Computed values

compound; space group; system; lab value; method; remark; result
MgHg3Se4; P-43m; -; -; Boltzmann equation in r2SCAN+rVV10; -; mean fractional phonon linewidth at T = 300 K from r²SCAN Boltzmann transport calculations 11.60 %
KLiZnS2; I-4m2; (001) surface; -; r2SCAN+rVV10; may be polar; specific surface energy 1.23 J/m²
BaBiO2(NO3); Cm; -; -; r2SCANh, of the electrons alone, at long wavelengths; -; "optical anisotropy Δn 0.102; n 1.807"
Mg30NiO32Y; P4/mmm, No. 123; -; -; Boltzmann equation in r2SCAN+U; -; mean relative phonon linewidth at 300 K (BTE, r2SCAN+U) 1.11 %
B4Mg; Pnma, No. 62; -; -; r2SCAN; -; magnetic moment per atom 0.00 μ_B/atom
FeLiP; P4/nmm, No. 129; gap: HSE06, wavelength: 365, period: 100, width: 30, height: 150; -; Meep, on r2SCAN; -; "wire-grid polarizer extinction ratio at 365 nm 17.6 dB; TM transmittance of the wire-grid polarizer at 365 nm 65 %"
BeCa2Pd6; Fm-3m, No. 225; -; -; r2SCAN; -; "crystal density 8.18 g cm⁻³; signed distance to the hull of all other phases (positive above) -12 meV/atom; crystal binding energy relative to isolated atoms 4.27 eV/atom; Fermi-level density of states 0.26 per eV per atom"
H2Nb2Os; I4/mmm, No. 139; -; -; r2SCAN; -; "crystal density 11.30 g cm⁻³; signed distance to the hull of all other phases (positive above) -18 meV/atom; crystal binding energy relative to isolated atoms 5.41 eV/atom; Fermi-level density of states 0.71 per eV per atom"
SnO2; P3121; -; SnO2 (P42/mnm): band gap = 3.5 eV (approximate); HSE06; -; theoretical band gap E_g 3.46 eV
Bi17W3O34; P1; -; -; r2SCAN+U+rVV10; the magnetic order is undecided; magnetic moment per atom 0.02 μ_B/atom
CaCu5-type Cu5Y (11-20) surface; P6/mmm, No. 191; -; -; r2SCAN; -; specific surface energy 1.60 J/m²
Ge2N2O; Cmc21, No. 36; -; -; r2SCAN; -; "shear modulus μ 66 GPa; Young's modulus 157 GPa"
Ni4NpPt; F-43m, No. 216; -; -; r2SCAN, with independent particles; -; "k_film(365 nm) 2.54; film refractive index at 365 nm 2.35"
CdS; P63mc, No. 186; -; -; HSE06; -; lattice thermal conductivity along the most conductive direction at 300 K from the Boltzmann transport equation with HSE06 13.08 W/mK
RbMn6O12; P-1; -; -; an independent-particle absorption spectrum (r2SCAN, shifted to HSE06's gap); by direct transitions alone, 0.15 eV above the indirect gap; photon energy at α = 1 × 10⁴ cm⁻¹ 1.63 eV
AlGaN2; Pna21, No. 33; -; -; rev-vdW-DF2; -; "crystal density 4.67 g cm⁻³; signed distance to the hull of all other phases (positive above) 3 meV/atom"
popovite (As2Cu5O10); -; -; -; an independent-particle absorption spectrum (r2SCAN+U); -; maximum theoretical power conversion efficiency (PCE) of a solar absorber layer 100 nm thick 14.2 %
B2Er2Li2O10Se (010) surface; P21/c, No. 14; -; -; r2SCAN; -; specific surface energy 0.99 J/m²
Se2TeZn3; Cc, No. 9; -; -; HSE06; -; theoretical band gap E_g 2.27 eV
beta-B4CuO7; -; -; -; r2SCAN+U; -; "Λ_50 (r2SCAN+U phonon BTE, 300 K) 124.9 nm; Γ_4ph/Γ_total of heat-carrying phonons at 300 K (r2SCAN+U, BTE) 3.8 %"
HgLa2S4; C2/m, No. 12; -; -; r2SCAN; -; "shear modulus μ 17 GPa; Young's modulus 45 GPa"
6H-BaO3Ti; -; -; BaO3Ti (P4mm): formation enthalpy = -394.8 kcal/mol; r2SCAN; -; enthalpy of formation -3.41 eV/atom
Cs2O7P2Sr (010) surface; C2/c, No. 15; -; -; r2SCAN+rVV10; -; specific surface energy 0.69 J/m²
NaPd3Si2; Imm2, No. 44; -; -; r2SCAN; -; r2SCAN electron-phonon resistivity at 300 K in the lowest-resistivity direction 26.84 micro-ohm cm